Calculated properties

When an ordered monolayer of the thiol C8H18S (R-SH → RS* + H*, R = octyl, H* on a surface anion) on Al2O3(0001) (α phase, clean surface) (5.11 molecules/nm², 1 per cell) is calculated with r²SCAN+rVV10 on rev-vdW-DF2 geometries (remark: this kind of calculation missed its lab check; such changes were mostly too negative), the change in work function on coating (the step in the vacuum level, with no band bending) is 0.85 eV. When MoF6 adsorbed on Mo(110) precovered with 10.7 H per nm² (1.12 nm² cell) is calculated with rev-vdW-DF2 (remark: a bond is so stretched that an adsorbate may be little more than its pieces; an adsorbed state may be short-lived; a ligand has nearly left the adsorbed molecule), the shortest bond from adsorbate Mo to surface Mo is 2.65 Å, the shortest bond from adsorbate F to surface Mo is 2.12 Å and the longest Mo-F bond length within the adsorbate is 2.39 Å. We ran r²SCAN ΔSCF on a Mg–F defect pair (Mg_Ti–F_O) in anatase TiO2 (charge -1, atom: Ti with 5 O at 1.83 to 2.03 Å and 1 F at 2.07 Å, 2.1 Å from the defect) (remark: such values missed their lab check, which had only other elements) and found that its core-level Ti 2p binding-energy shift (relative to the perfect crystal) is -0.12 eV, its initial-state part of the Ti 2p shift (relative to the perfect crystal) is -0.22 eV and its final-state (screening) part of the Ti 2p shift (relative to the perfect crystal) is 0.10 eV. When the reaction MoO2(acac)2 → MoO2(acac)* + acac* (MoO2(acac)2 = bis(acetylacetonato)dioxomolybdenum) on amorphous WO3 surface bearing 4.1 OH groups per square nanometer, a model of the native oxide on W metal (1.46 nm² supercell) is calculated with r²SCAN+rVV10 (remark: not checked against measurements; one patch of a glass that a learned potential made), the reaction energy (from the separated reactants to the adsorbed products) is -2.06 eV. When the reaction Ti(CH3)Cl3* + H* → TiCl3* + CH4* on Si-terminated C54-TiSi2(111) is calculated with harmonic transition-state theory on rev-vdW-DF2 (remark: this method missed its lab check on barriers), the log10 of the forward rate constant in s⁻¹ (200 °C, per site at unit coverages) is 4.2, the log10 of the forward rate constant in s⁻¹ (300 °C, per site at unit coverages) is 5.8, the log10 of the forward rate constant in s⁻¹ (400 °C, per site at unit coverages) is 6.9 and the log10 of the backward rate constant in s⁻¹ (300 °C, per site at unit coverages) is -1.4. We ran HISS on a dangling bond on a Si atom bound to one O and two other Si atoms in the vicinity of the interface of HfO2-capped nitrided SiO2 on Si(001) (0.4 Å above the lower Si(001)/SiO2 interface, in the Si, interface 4) (remark: one site in one model; the same calculation in HSE06 failed its lab check) and found that its effective correlation energy U (charge 0) is 1.11 eV. When a vacancy–Sn defect pair (V_O–Sn_Hf) in m-HfO2 (O site in a shell of 3 Hf, mean radius 2.08 Å, charge states +1 and 0 with net moments of 1 μB and 0 μB respectively) is calculated with DD-r²SCAN + one-dimensional multiphonon theory with HSE06 coupling (remark: one charge is never the lowest (negative U); other routes probably dominate; such values missed their lab check badly, and real capture can be far faster), the direct multiphonon capture cross-section at 300 K (electron capture at charge +1) is 1.2e-21 cm². We ran rev-vdW-DF2 on the elementary step *HCl + *O → *OH + *Cl on the Si-terminated (011) surface of IrSi (lattice parameters b < a < c) and found that its Cl-H distance in the transition state (breaking bond) is 1.30 Å, its H-O distance in the transition state (forming bond) is 3.75 Å, its magnitude of the transition state's imaginary frequency (rigid slab) is 118 cm-1, its net Bader charge on the adsorbate in the transition state is -1.22 e and its zero-point correction to the forward barrier is 0.01 eV. When wurtzite GaN with 25% Mg and 25% Sn on the cation sublattice (no applied stress, one SQS realization with cell contents Ga24Mg12Sn12N48) is calculated with PBEsol (remark: not checked against measurements; the gap is narrow, which makes responses unsure), the electromechanical coupling kt² is 4.3 %. We ran transition-state theory on r²SCAN+rVV10 on the reaction Hf(NMe2)4 → Hf(NMe2)3* + NMe2* (Hf(NMe2)4 = tetrakis(dimethylamido)hafnium) at a full inhibitor layer of N,N-dimethylaniline (bound by PhNMe2 → C8H10N* + ½ H2; 1.9 per nm²) on pristine Ru(0001) (surface cell area 1.57 nm², p = 10 Pa) (remark: not checked against measurements; from a constrained structure, not a true saddle; the inhibitors move aside, over an unknown barrier; the product can fall back, so it assumes a further step that takes 1 s; with estimated vibrations) and found that its log10 of the net rate per site in s⁻¹, ignoring competing reactions (150 °C) is -19.4, its log10 of the net rate per site in s⁻¹, ignoring competing reactions (250 °C) is -19.0 and its log10 of the net rate per site in s⁻¹, ignoring competing reactions (350 °C) is -19.1. We ran PBEsol on r²SCAN+rVV10 geometries on a slab of hexagonal wurtzite AlN(0001) in contact on both sides with the (0001) surface of short-circuited cobalt electrodes (8 cation planes thick, hcp Co strained to fit the film, abrupt single-domain model) (remark: not checked against measurements; an electrode reconstructed) and found that its out-of-plane electric field in the film (negative if it opposes the polarization) is 0.5 MV/cm. We ran harmonic transition-state theory on rev-vdW-DF2 on H atom transfer from adsorbed (CH3)3CNH2 to the Al-terminated Al3Ta(110) surface, leaving (CH3)3CNH* (remark: this method missed its lab check on barriers) and found that its log10 of the forward rate constant in s⁻¹ (200 °C) is 2.7, its log10 of the forward rate constant in s⁻¹ (300 °C) is 4.6, its log10 of the forward rate constant in s⁻¹ (400 °C) is 5.9, its log10 of the backward rate constant in s⁻¹ (300 °C, per site at unit coverages) is 2.4 and its log10 of the reaction probability per collision from the gas (300 °C) is -3.1. We ran r²SCAN on r²SCAN+rVV10 geometries on the adsorbed product of the step Si-H* + Hf(NEtMe)4 → Si-NEtMe* + HfH(NEtMe)3 on Si(100)-(2×1):H with H–Si–Si–H dimers (θ = 0.85 nm⁻²) (remark: the product may have lower forms) and found that its shift of the vacuum level by the adsorbate (relative to the adsorbate-free surface) is -0.30 eV. We ran PBEsol on polar Pca2₁ ZrO2 with anion-site N at 3.12% and charge-compensating O vacancies at 1.56% of the O sites (σ = 0, Zr32O61N2 supercell) (remark: not checked against measurements) and found that its mean optical permittivity is 5.61. When the reaction O-[C3H9Si]* + Hf(NEtMe)4 → O-Hf(NEtMe)3* + [C3H9Si]NEtMe (Hf(NEtMe)4 = tetrakis(ethylmethylamido)hafnium) at a full inhibitor layer of (dimethylamino)trimethylsilane (bound by SiMe3(NMe2) + H* → SiC3H9* + C2H7N; 2.8 per nm²), less one molecule per cell, on a-SiO2 with an OH site density of 4.1 sites/nm² (1.45 nm² supercell) is calculated with r²SCAN+rVV10 (remark: not checked against measurements; one patch of a glass that a learned potential made; other bonds change too; the slab has a lower form), the reaction energy (from the separated reactants to the separated products) is -2.08 eV. When an O atom (bonded to 1 In, 1 Ga and 1 Zn; 3.59 Å from the defect) at interstitial H (charge +1; as a hydroxyl; nearest metals Ga at 2.3 Å, Zn at 2.5 Å, Zn at 2.6 Å, Ga at 2.6 Å and Zn at 2.8 Å) in a-InGaZnO4 obtained at a quenching rate of 270 K ps⁻¹ is calculated with r2SCAN (remark: such values missed their lab check; a learned potential made the glass; includes a lasting rearrangement of the glass), the quadrupole coupling C_Q of ¹⁷O is 5.00 MHz and the field-gradient asymmetry η is 0.53.